- InBAsSb (space group R3m): PET-OMat-S (machine-learned potential) formation energy 0.16 eV/atom
- Sr2Hg2CTe (space group P-6): PBE volume 27.4 Å³/atom
- Mo4Se5S3 (space group Cm), +1% uniaxial strain parallel to [010]: rev-vdW-DF2 volume 19.7 Å³/atom
- magnesite (MgCO3), +1.2% uniaxial strain parallel to [11-20]: PBE+D3 energy relative to the unstrained cell 0.828 meV/atom, uniaxial stress, positive in tension 2.267 GPa
- HfZrTiN3 (space group P-3m1), P-3m1 chemical order, 33% hetero-pairs: PET-OMAD-S (machine-learned potential) shear modulus (Hill average) 142.0 GPa, Young's modulus (Hill average) 357.9 GPa, highest zone-centre vibration of the computed cell 558.9 cm⁻¹, energy relative to the P3m1 order 1.314 meV/atom, Poisson's ratio (Hill average) 0.260, longitudinal speed of sound in a polycrystal 6.908 km/s
- Ga2AlP3 (space group P3m1): GW (G₀W₀@PBEsol) computed smallest direct gap 2.738 eV
- CdAgCu2 (space group P4/mmm): PET-OMAD-S (machine-learned potential) lowest optical phonon at the zone centre (negative if imaginary) 94.62 cm⁻¹
- Pb2ZrSnO6 (space group Amm2), biaxially strained by -1% in the (100) plane: r2SCAN mean electron effective mass 0.46 m_e
- SnSi4 (space group R3m): SCAN computed band gap 0.23 eV
- WVO4 (space group Cmmm), -1.2% uniaxial strain parallel to [100]: WC net magnetic moment 0.32 μB/atom
- La3YO6 (space group P3m1), -0.5% biaxial strain in the (0001) plane: PBE (remark: doubtful) hole mass (harmonic mean over directions) 2.494 m_e
- Ga3PAsSb (space group Imm2): r2SCAN (remark: doubtful: the result may have an error that comes from the set-up or the analysis) shear modulus (Hill average) 36.85 GPa, Young's modulus (Hill average) 93.72 GPa, Poisson's ratio (Hill average) 0.272, Vickers hardness (empirical estimate) 5.564 GPa, longitudinal speed of sound in a polycrystal 4.809 km/s, transverse speed of sound in a polycrystal 2.692 km/s
- cubic CsSnBr3 (space group Pm-3m), -1% uniaxial strain along [110]: PET-OMat-S (machine-learned potential) energy relative to the unstrained cell 0.201 meV/atom, uniaxial stress, positive in tension -0.159 GPa
- ZrTa5C6 (space group P-3m1), +2% uniaxial strain parallel to [11-20]: r2SCAN density of states within about 0.4 eV of the Fermi level 0.288 states/eV per atom, energy relative to the unstrained cell 7.049 meV/atom, uniaxial stress, positive in tension 9.701 GPa
- TiHf2TaO8 (space group P2): RPBE net magnetic moment 0.07 μB/atom
- Mn3GaN (space group Pm-3m): PBE lattice constant a 3.773 Å, density 7.687 g/cm³, mean distance to the nearest neighbour 2.043 Å, shortest distance from Mn to its first shell of neighbours 1.886 Å, longest distance from Mn to its first shell of neighbours 1.886 Å; vs lab value: a = 3.903 Å (perovskite type, powder, 293 K)
- MgCd2HgS4 (space group Cm): HSE06@PBE computed band gap 2.03 eV
- PbAl2ZrO6 (space group I-42m): MACE-MPA-0+D3(BJ) (machine-learned potential) lowest optical phonon at the zone centre (negative if imaginary) -231.2 cm⁻¹
- CdZnSn2O6 (space group R3), -2.25% biaxial strain in the (10-10) plane: PBEsol (remark: doubtful) hole mass (harmonic mean over directions) 2.571 m_e, energy relative to the unstrained cell 9.073 meV/atom
- K2FeP2O7 (space group P-421m): r2SCAN largest spin moment on one atom 3.630 μB
- Ag2InSn (space group P3m1): SevenNet-0 (machine-learned potential) elastic constant C11 44.87 GPa, elastic constant C12 48.47 GPa, elastic constant C13 47.36 GPa, elastic constant C33 79.56 GPa, elastic constant C44 9.03 GPa
- Cd4S3Se (space group Pmm2), biaxially strained by -0.8% in the (001) plane: PBEsol0 computed band gap 2.17 eV
- MgZnO2 (space group Pc): PBEsol computed band gap 1.88 eV; vs lab value: Mg0.5Zn0.5O (alloy): band gap = 4.5 eV (film, metastable solid solution)
- antifluorite K2ReBr6 (space group Fm-3m), +1.2% biaxial strain in the (001) plane: r2SCAN (remark: not the ground state) largest spin moment on one atom 2.518 μB, energy relative to the unstrained cell 0.519 meV/atom, mean in-plane stress, positive in tension 0.237 GPa